{"compound": "transition state of the gas-phase ligand exchange TiH(N(CH3)2)2Cl + SiH4 → TiH2(N(CH3)2)2 + SiH3Cl", "system": "step 1 of 2 on the singlet surface", "method": "ωB97X-D3(BJ)", "Si-Cl distance (bond that the reaction forms) [Å]": 2.23, "Si-Cl Mayer bond order (bond that the reaction forms)": 0.75}